Computed values

monoclinic Ba4AlGaTe8 (Pm) | PET-OMat-S (machine-learned potential) | E_f -1.18 eV per atom
tetragonal Pd8TeS (P-4) | DFT-PBEsol | E_f -0.21 eV per atom
tetragonal WFeIrRh (I-4m2) | DFT-PBEsol | E_f -0.21 eV per atom
monoclinic Sr2AgAuBi2 (Cm) | PET-MAD-S 1.6 (machine-learned potential) | E_f -0.78 eV per atom
tetragonal Ti2TaCu (P4/mmm) | optB88-vdW (remark: doubtful: it includes the strain energy of another functional's geometry) | E_f -0.01 eV per atom
tetragonal Au3GeBi2 (I4/mmm) | SevenNet-0 (machine-learned potential) (remark: doubtful: it relaxed to a cell whose proportions differ from the given one's by over 8%) | E_f 0.07 eV per atom
tetragonal MgPd5Al4 (P4/mmm) | vdW-DF3-opt1 (remark: doubtful: it includes the strain energy of another functional's geometry) | E_f -0.86 eV per atom
Ca3Au2 (P-3m1) | DFT (LDA) | E_f -0.68 eV per atom